First-principles data

With r2SCAN+U, we obtain for cordylite (NaBaCe2(CO3)4F) a bulk modulus of 84 GPa.
Calculations on Li1 Sb1 Sr1 in Pnma, #62 with r2SCAN+rVV10 yield a bulk modulus of 37 GPa.
Calculations on Ba3CaMo2O9 in C2 with r2SCAN+U yield a bulk modulus of 118 GPa.
With r²SCAN, we obtain for BaIrTeO6 in P312 a bulk modulus of 99 GPa.
With r²SCAN, we obtain for CaMgNi4 in F-43m a bulk modulus of 117 GPa.
With r²SCAN, we obtain for Al4 Ca2 Ir1 Pd1 in Amm2, #38 a bulk modulus of 61 GPa.
Calculations on C3 N4 Zr8 in C2/m, #12 with r²SCAN yield a bulk modulus of 227 GPa.
Calculations on NiPtTe4 in P2/m with r2SCAN+rVV10 yield a bulk modulus of 56 GPa.
With r2SCAN+rVV10, we obtain for Hf1 Pb1 Se4 Tl2 in C2/c, #15 a bulk modulus of 44 GPa.
Calculations on Ga1 Pt5 Sc1 in P4/mmm, #123 with r²SCAN yield a bulk modulus of 199 GPa.
With r²SCAN, we obtain for Ge5 Sc2 in Pmmn, #59 a bulk modulus of 86 GPa.
Calculations on La2CuInSe5 in Cmc21 with r²SCAN yield a bulk modulus of 70 GPa.
With r²SCAN, we obtain for La1 S8 Ti4 in R-3m, #166 a bulk modulus of 59 GPa.
With r²SCAN, we obtain for Nd1 Tl3 in Pm-3m, #221 a bulk modulus of 53 GPa.
With r²SCAN, we obtain for Ba6 Mg1 Sr3 in P21/m, #11 a bulk modulus of 10 GPa.
With r²SCAN, we obtain for Mg1 Ti1 Zn2 in P4/mmm, #123 a bulk modulus of 83 GPa.